Computed values

compound, space group, case, theory, remark, result
alpha-quartz SiO2, P3221, "C on Si's site next to Zr on Si's site, in its lowest form at each charge", DFT (r2SCAN), the supercell may bias an open shell's anisotropy; not checked against measurements, "slope of the formation energy with tensile biaxial strain in the (001) plane (charge +1, Fermi level at the valence band top) -95 meV/%; slope of the formation energy with tensile strain under uniaxial stress along [100] (charge +1, Fermi level at the valence band top, minimum over orientations) -55 meV/%; slope of the formation energy with tensile strain under uniaxial stress along [100] (charge +1, Fermi level at the valence band top, maximum over orientations) -21 meV/%"
monoclinic ZrO₂, -, "Mg_Zr-N_O associate, ground-state configuration in each charge state", DFT (r2SCAN), the supercell may bias an open shell's anisotropy; not checked against measurements, slope of the formation energy with tensile biaxial strain in the (001) plane (charge 0) 10 meV/%; slope of the formation energy with tensile strain under uniaxial stress along [100] (charge 0) -47 meV/%
monoclinic HfO₂, -, "N_O-Nb_Hf associate, ground-state configuration in each charge state", hybrid DFT (HSE06), the pair may not be bound; the supercell may bias an open shell's anisotropy; not checked against measurements, "slope of the formation energy with tensile biaxial strain in the (001) plane (charge -2, Fermi level at the valence band top) -123 meV/%; slope of the formation energy with tensile strain under uniaxial stress along [100] (charge -2, Fermi level at the valence band top) -111 meV/%"
cassiterite (SnO₂), -, "Mo_Sn, ground-state configuration in each charge state", DFT (r2SCAN), the supercell may bias an open shell's anisotropy; not checked against measurements, slope of the formation energy with tensile biaxial strain in the (001) plane (charge 0) 36 meV/%; slope of the formation energy with tensile strain under uniaxial stress along [100] (charge 0) 7 meV/%
hexagonal La2O3, P-3m1, "Zr on La's site next to a vacancy of O, in its lowest form at each charge", hybrid DFT (HSE06), the supercell may bias an open shell's anisotropy; not checked against measurements, "slope of the formation energy with tensile biaxial strain in the (001) plane (charge +2, Fermi level at the valence band top) 204 meV/%; slope of the formation energy with tensile strain under uniaxial stress along [100] (charge +2, Fermi level at the valence band top, minimum over orientations) 34 meV/%; slope of the formation energy with tensile strain under uniaxial stress along [100] (charge +2, Fermi level at the valence band top, maximum over orientations) 37 meV/%"
periclase (MgO), -, "F_O-Ti_Mg associate, ground-state configuration in each charge state", DFT (r2SCAN), the supercell may bias an open shell's anisotropy; not checked against measurements, "slope of the formation energy with tensile biaxial strain in the (001) plane (charge +1, Fermi level at the valence band top) -80 meV/%; slope of the formation energy with tensile strain under uniaxial stress along [110] (charge +1, Fermi level at the valence band top) -38 meV/%"
beta-Ga₂O₃, "C2/m, #12", "Zn_Ga-Hᵢ associate, ground-state configuration in each charge state", DD-r2SCAN, the supercell may bias an open shell's anisotropy; not checked against measurements, "slope of the formation energy with tensile biaxial strain in the (001) plane (charge +1, Fermi level at the valence band top) -92 meV/%; slope of the formation energy with tensile strain under uniaxial stress along [100] (charge +1, Fermi level at the valence band top) -50 meV/%"
beta-Si₃N₄, "P6₃/m, #176", "Feᵢ, ground-state configuration in each charge state", DD-r2SCAN, the supercell may bias an open shell's anisotropy; not checked against measurements, slope of the formation energy with tensile biaxial strain in the (001) plane (charge 0) 10 meV/%; slope of the formation energy with tensile strain under uniaxial stress along [100] (charge 0) 3 meV/%
cubic Sc₂O₃, "Ia3̄, #206", "Al_Sc-F_O associate, ground-state configuration in each charge state", DFT (r2SCAN), the supercell may bias an open shell's anisotropy; not checked against measurements, "slope of the formation energy with tensile biaxial strain in the (001) plane (charge 0, minimum over orientations) 57 meV/%; slope of the formation energy with tensile biaxial strain in the (001) plane (charge 0, maximum over orientations) 76 meV/%; slope of the formation energy with tensile strain under uniaxial stress along [110] (charge 0, minimum over orientations) 10 meV/%; slope of the formation energy with tensile strain under uniaxial stress along [110] (charge 0, maximum over orientations) 48 meV/%"
corundum (Al₂O₃), -, "Cl_O-Zr_Al associate, ground-state configuration in each charge state", hybrid DFT (HSE06), the supercell may bias an open shell's anisotropy; not checked against measurements, "slope of the formation energy with tensile biaxial strain in the (001) plane (charge +1, Fermi level at the valence band top) -542 meV/%; slope of the formation energy with tensile strain under uniaxial stress along [100] (charge +1, Fermi level at the valence band top, minimum over orientations) -217 meV/%; slope of the formation energy with tensile strain under uniaxial stress along [100] (charge +1, Fermi level at the valence band top, maximum over orientations) -173 meV/%"
HfZrO4, Pc, "La on Zr's site next to Sr on Hf's site, an ordered alloy, in its lowest form at each charge", DFT (r2SCAN), the supercell may bias an open shell's anisotropy; not checked against measurements, slope of the formation energy with tensile biaxial strain in the (001) plane (charge 0) -463 meV/%; slope of the formation energy with tensile strain under uniaxial stress along [100] (charge 0) -63 meV/%
rutile GeO2, P42/mnm, "Pd on Ge's site, in its lowest form at each charge", hybrid DFT (HSE06), the supercell may bias an open shell's anisotropy; not checked against measurements, "slope of the formation energy with tensile biaxial strain in the (001) plane (charge -1, Fermi level at the valence band top) -196 meV/%; slope of the formation energy with tensile strain under uniaxial stress along [100] (charge -1, Fermi level at the valence band top) -54 meV/%"
cubic Y₂O₃, -, "Fe_Y, ground-state configuration in each charge state", hybrid DFT (HSE06), the supercell may bias an open shell's anisotropy; not checked against measurements, "slope of the formation energy with tensile biaxial strain in the (001) plane (charge +1, Fermi level at the valence band top, minimum over orientations) 96 meV/%; slope of the formation energy with tensile biaxial strain in the (001) plane (charge +1, Fermi level at the valence band top, maximum over orientations) 165 meV/%; slope of the formation energy with tensile strain under uniaxial stress along [110] (charge +1, Fermi level at the valence band top, minimum over orientations) 16 meV/%; slope of the formation energy with tensile strain under uniaxial stress along [110] (charge +1, Fermi level at the valence band top, maximum over orientations) 117 meV/%"
zinc-blende InP, -, "P_In-Sn_In associate, ground-state configuration in each charge state", hybrid DFT (HSE06), the pair may not be bound, "slope of the formation energy with tensile biaxial strain in the (001) plane (charge +3, Fermi level at the valence band top, minimum over orientations) 31 meV/%; slope of the formation energy with tensile biaxial strain in the (001) plane (charge +3, Fermi level at the valence band top, maximum over orientations) 43 meV/%; slope of the formation energy with tensile strain under uniaxial stress along [110] (charge +3, Fermi level at the valence band top, minimum over orientations) 15 meV/%; slope of the formation energy with tensile strain under uniaxial stress along [110] (charge +3, Fermi level at the valence band top, maximum over orientations) 23 meV/%"
rhombohedral LaAlO₃, -, "N_O-N_O associate, ground-state configuration in each charge state", hybrid DFT (HSE06), "rough, as the host's stress is far from linear; the supercell may bias an open shell's anisotropy; not checked against measurements", "slope of the formation energy with tensile biaxial strain in the (001) plane (charge +2, Fermi level at the valence band top) -251 meV/%; slope of the formation energy with tensile strain under uniaxial stress along [100] (charge +2, Fermi level at the valence band top, minimum over orientations) -77 meV/%; slope of the formation energy with tensile strain under uniaxial stress along [100] (charge +2, Fermi level at the valence band top, maximum over orientations) -15 meV/%"
ZrSiO4, I41/amd, "La on Zr's site next to N on O's site, in its lowest form at each charge", DD-r2SCAN, the spin is unsure; the supercell may bias an open shell's anisotropy; not checked against measurements, "slope of the formation energy with tensile biaxial strain in the (001) plane (charge 0) -409 meV/%; slope of the formation energy with tensile strain under uniaxial stress along [100] (charge 0, minimum over orientations) -231 meV/%; slope of the formation energy with tensile strain under uniaxial stress along [100] (charge 0, maximum over orientations) -158 meV/%"